First-principles data

[r2SCAN+D4] Y2GeI2 (R-3m): energy of formation = -1.45 eV per atom
[r2SCAN] Ta2Re (P-3m1): density = 18.20 g/cm³, energy above competing phases = 122 meV/atom, cohesive energy = 8.11 eV/atom, states at Fermi level = 0.49 per eV per atom
[r2SCAN] BeSnAsP (Cc), carriers: electrons, per-atom: 0.05: superconducting temperature with 0.05 electrons per atom in r2SCAN = 2.1 K, superconducting temperature by anisotropic theory with 0.05 electrons per atom in r2SCAN = 2.0 K, electron-phonon coupling λ with 0.05 electrons per atom in r2SCAN = 0.51, logarithmic mean energy of the phonons that couple with 0.05 electrons per atom in r2SCAN = 16.2 meV
[r2SCAN] LaMn2Si2 (I4/mmm), (105) surface: work function = 3.47 eV
[r2SCAN] La4Co2Sn5 (C2/m): energy of formation = -0.64 eV per atom
[r2SCAN] Ni7Be (Fm-3m): bulk modulus = 212 GPa
[r2SCAN+DMFT at 600 K with no U on the anions, paramagnetic, from the conductivity under 0.5 eV] SmTi4N6 (C2/m), double counting: following, bands: r2scan, kelvin: 600, wavelength: 633: plasma energy of the conductivity under 0.5 eV by DMFT = 3.08 eV
[r2SCAN] ZrFe3Ge2 (Pmmn): bulk modulus = 134 GPa
[r2SCAN] HoB6 (Pm-3m), (110) surface: work function = 3.91 eV [lab value: HoB6 (Pm-3m): work function 3.42 eV (Richardson constant 13.9 A/cm2K2)]
[r2SCAN] LiTa3B8 (P6/mmm): volume = 9.2 Å³ per atom
[r2SCAN+rVV10] In4As3Te (I-42m): least plasma energy over polarisations = 3.36 eV, ratio of the second-greatest to the greatest of the three principal plasma energies = 1, share of sunlight that a flat surface absorbs = 64 %, plasmonic quality −ε1/ε2 at 250 nm = 0.42
[r2SCAN] Ti3NbC (C2/m): spread of the superconducting gap over the Fermi surface in r2SCAN, with any correction for spin-orbit coupling = 48 %, London penetration depth without defects in r2SCAN, with any correction for spin-orbit coupling = 97 nm, coherence length without defects in r2SCAN, with any correction for spin-orbit coupling = 39 nm, product of λ and the phonons' mean square energy in r2SCAN, with any correction for spin-orbit coupling = 427 meV², logarithmic mean energy of the phonons that couple in r2SCAN, with any correction for spin-orbit coupling = 17.5 meV
[DD-RSH-CAM with spin-orbit coupling] CuBe2GaS4 (I-4): calculated excess of the least direct gap over the band gap by DD-RSH-CAM = 0.00 eV
[r2SCAN+DMFT at 600 K with no U on the anions, paramagnetic, at long wavelengths] NiTi2O5 (Cmcm): long-wave refractive index by DMFT = 2.275
[r2SCAN] LaYZnAl3 (R3m): volume = 20.9 Å³ per atom
[r2SCAN] Ho2Pt (Pnma): shear modulus = 26 GPa, Young's modulus = 70 GPa
[HSE06] AlSe (R3m): energy of formation = -0.85 eV per atom
[r2SCAN] Mo5As4 (I4/m): volume = 16.9 Å³ per atom
[r2SCANh] defect chalcopyrite ZnGa2S4 (I-4): energy of formation = -0.93 eV per atom
[r2SCAN] Sc3ReO (R-3c): ratio of the second-greatest to the greatest of the three principal plasma energies = 0.90, share of sunlight that a flat surface absorbs = 42 %, transmittance of daylight through a film 10 nm thick = 26 %, plasmonic quality −ε1/ε2 at 633 nm = 0.14, reflectance at 633 nm = 57 %, contrast of the reflectance between polarisations at 633 nm = 8 points
[r2SCAN with the coupling to phonons] La2Ni4ZnSi3 (P-4m2): Sommerfeld coefficient γ in r2SCAN = 16.70 mJ/(mol K²)
[r2SCAN] Sc4Pt3Ag (R-3m): energy of formation = -1.07 eV per atom
[r2SCAN] BaTiO3 (Amm2), (010) surface: surface energy = 1.14 J/m²
[r2SCAN] beta-GaO(OH): density = 5.39 g/cm³, energy above competing phases = 14 meV/atom, cohesive energy = 4.39 eV/atom [lab value: GaO(OH) (phase not stated): density 5.23 g/cm³ (orthorhombic)]